DFT results

Crystal & System & Method & Remark & Result \\
\hline
hydroxylated (0001) surface of α-quartz SiO$_2$ with 9.7 geminal Si-OH groups per nm² & etch step (*O)SiF3 + HF(g) + MeOH(g) → *OH + CH3OH(g) + SiF4(g) (HF breaking the last Si-O back bond, with MeOH as the proton's relay; once the site has reacted with 1 HF), supercell cross-section 1.44 nm² & HSE06-D3(BJ)//r²SCAN+rVV10 with a ωB97M-V cluster correction & r2SCAN+rVV10 missed its lab check on barriers & activation barrier (from the adsorbed state) 1.24 eV; transition-state energy (relative to the separated reactants) -0.03 eV; reverse barrier (from the adsorbed products) 0.73 eV; overall barrier (largest rise from any state to a later one, desorption included) 1.24 eV \\
β-Si3N4(10-10) with 4.5 NH2 and 4.5 NH per nm² & etch step (*N)2SiF2 + HF(g) + H2O(g) → (*N)SiF3 + *NH + H2O(g) (HF breaking the Si-N back bond, with H2O as the proton's relay; once the site has reacted with 1 HF), 1.32 nm² cell & HSE06-D3(BJ)//r²SCAN+rVV10 & r2SCAN+rVV10 missed its lab check on barriers; a lower path may exist & activation barrier (from the adsorbed state) 2.29 eV; transition-state energy (relative to the separated reactants) 0.86 eV; reverse barrier (from the adsorbed products) 2.52 eV \\
clean Ge(111)-(2×2) with adatoms & reaction SiF4(g) → SiF3* + F* (dissociative adsorption; SiF3 goes to the Ge rest atom and F to the Ge adatom) at an adatom and the nearest rest atom (bare Ge and bare Ge), periodic surface cell, 1.66 nm² & RPBE//r²SCAN+rVV10 & r2SCAN+rVV10 missed its lab check on barriers; a higher saddle may lie on the way & activation barrier (from the adsorbed state) 0.97 eV; transition-state energy (relative to the separated reactants) 1.10 eV; reverse barrier 0.69 eV; overall barrier (largest rise from any state to a later one) 1.10 eV \\
Si(111) capped by a monolayer of F, one on each topmost Si & etch step (*Si)SiF3 + Cl(g) → *Si• + SiClF3(g) (Cl• breaking the last Si-Si back bond; once the site has reacted with 2 F2), 1.15 nm^2 surface supercell & rev-vdW-DF2//r²SCAN+rVV10 & r2SCAN+rVV10 missed its lab check on barriers; an adsorbed atom starts beneath the surface; semilocal DFT tends to lower or remove radicals' barriers & activation barrier (from the adsorbed state) 0.05 eV \\
otherwise clean AlN(10$\bar{1}$0) surface & reaction Ga(CH3)2* + H* → GaCH3* + CH4(g) (elimination from an adsorbed fragment; the group's CH3 leaves with the other site's H) at two bonded surface atoms (Al-H and N-Ga(CH3)2), periodic surface cell, 1.23 nm² & HSE06-D3(BJ)//r²SCAN+rVV10 & not checked against measurements; the forward barrier counts from a state in which a bond has already changed; the surface rearranged as it relaxed & activation barrier (from an intermediate) 1.67 eV; reverse barrier (from the adsorbed products) 0.92 eV \\